{"compound": "WPd₆Au", "space_group": "P4/mmm", "method": "r2SCAN", "Re(ε) at 633 nm": -11, "ε2 at 633 nm": 40}
{"compound": "B4 magnesium monoxide", "experimental value": "MgO (periclase, Fm-3m): refractive index = 1.73 (single crystal, visible); MgO (phase not stated): electronic permittivity = 2.95 (square of refractive index, labelled sodium D line)", "method": "r2SCAN shifted to the HSE06 gap", "refractive index extrapolated to infinite wavelength": 1.63, "high-frequency relative permittivity": 2.67, "real part of the complex refractive index at 589 nm": 1.65, "optical birefringence (λ → ∞)": 0.014, "birefringence value (Δn) at λ = 589 nm": 0.016, "Abbe number": 45}
{"compound": "Ag₃ReCl₇", "space_group": "Cm", "method": "r2SCAN+rVV10", "largest on-site spin moment (sphere-integrated) [Bohr magnetons]": 1.71}
{"compound": "LiSr₃SbO₆", "space_group": "R3̄c", "system": "121Sb Mössbauer spectroscopy", "method": "r2SCAN", "Sb Mössbauer isomer shift with respect to InSb [mm/s]": 7.95, "Sb quadrupole coupling constant [mm/s]": 0.21, "Sb-site Vzz [×10²¹ V/m²]": -0.49, "asymmetry parameter η of the Sb EFG tensor": 0.00}